DFT results

Ga2AlAs3 (I-4m2), on the lattice of Ga2AlP3 by r²SCAN0 => computed electronic band gap 2.67 eV
MgSnTe2 (R-3m), at 0.5 GPa by BLYP => computed electronic band gap 0.00 eV